amorphous SiO2 with 4.1 OH per nm², etch step (*O)2SiF2 + HCl(g) → (*O)SiClF2 + *OH (HCl breaking the Si-O back bond; once the site has reacted with 1 HF), at a site where one Si atom starts bonded to F at 1.57, F at 1.58, O at 1.59, O at 1.61 Å, 1.45 nm² cell | ωB97M-V//r2SCAN+rVV10 (remark: r2SCAN+rVV10 missed its lab check on barriers; one patch of a glass that a learned potential made; one site of one small amorphous model; the surface is metastable, as it has a lower form) | E(TS) − E(adsorbed state): 1.45 eV | transition-state energy vs. reactants at infinite separation: 1.07 eV | energy barrier for the back reaction: 1.06 eV